DFT results

Formula	System	Theory	Remark	Sublimation entropy ΔS$_{sub}$ at 298 K and 1 bar [J/(mol K)]
solid B3N3Cl6 (SMILES ClB1N(Cl)B(Cl)N(Cl)B(Cl)N1Cl)	molecular crystal, space group R3, 1 formula unit per primitive cell	rev-vdW-DF2	this method missed its lab check on differences between like compounds; probably too high, as the crystal has no thermal expansion or disorder	203